Simulation summary

Within PET-OMAD-S (machine-learned potential), Cu2SiSe3 (space group Cm) (Cm order with 50% unlike pairs) is found to have an incompressibility of 68 GPa.

trigonal Cd2ZnTe3 (space group P3m1) was studied in MACE-MPA-0 (machine-learned potential), where its incompressibility equals 37 GPa.

orthorhombic Zn7Cu (space group Fmmm) was studied in DFT-PBEsol, where its incompressibility equals 94 GPa.

half-Heusler HfPtPb (space group F-43m) was studied in DFT (LDA), where its incompressibility equals 150 GPa.

rhombohedral Ti2V3Rh (space group R-3m) (lattice parameters set to Hf2V3Rh values) was studied in DFT-HSE06, where its incompressibility equals 131 GPa.

CoPtNi3Al5 (space group I4/mmm) was studied in MACE-MPA-0 (machine-learned potential), where its incompressibility equals 181 GPa.

Within DFT (LDA), LiGeBiTe3 (space group P3m1) is found to have an incompressibility of 41 GPa.

Within PET-OMAD-S+D3(BJ) (machine-learned potential), trigonal AgScSe2 (space group P3m1) is found to have an incompressibility of 71 GPa.

Within MACE-MPA-0 (machine-learned potential), rhombohedral Ga7NP3As3 (space group R3m) is found to have an incompressibility of 75 GPa.

hexagonal NbCu3Al2 (space group P6_3/mmc) was studied in SevenNet-0 (machine-learned potential), where its incompressibility equals 140 GPa.

Within DFT-PBEsol, trigonal CsCaSbCl6 (space group P312) is found to have an incompressibility of 13 GPa.

Rb2SnSe2O8 (space group R-3m) was studied in DFT-r2SCAN, where its incompressibility equals 44 GPa.

Within DFT-PBEsol, trigonal Al4B2As5Sb (space group P3m1) is found to have an incompressibility of 77 GPa.

trigonal Fr2HfH6 (space group P-3m1) was studied in DFT-r2SCAN, where its incompressibility equals 13 GPa.

LaZrAs2 (space group R-3m) was studied in SevenNet-l3i5 (machine-learned potential), where its incompressibility equals 88 GPa.

orthorhombic MgCd3Nb4Bi4 (space group Amm2) was studied in PET-OMat-S (machine-learned potential), where its incompressibility equals 65 GPa.

rhombohedral NaIn4I5 (space group R-3m) was studied in DFT-PBEsol, where its incompressibility equals 18 GPa.

Within DFT-r2SCAN, tetragonal CsNa2NbSe4 (space group I-42m) is found to have an incompressibility of 19 GPa.

monoclinic Cu3Ag6In2 (space group C2/m) was studied in MACE-MPA-0 (machine-learned potential), where its incompressibility equals 82 GPa.

Within PET-OMat-S (machine-learned potential), orthorhombic Ba4SbTe2I (space group Cmme) is found to have an incompressibility of 25 GPa.

Within DFT-r2SCAN, GdAgOSe (space group P4/nmm) is found to have an incompressibility of 82 GPa.

tetragonal Ca3Ga (space group P4/mmm) was studied in DFT-r2SCAN, where its incompressibility equals 25 GPa.

Within DFT-PBEsol, tetragonal HfW2N (space group P4/nmm) is found to have an incompressibility of 294 GPa.

trigonal PbHfN2O8 (space group P-3) was studied in MACE-MPA-0 (machine-learned potential), where its incompressibility equals 63 GPa.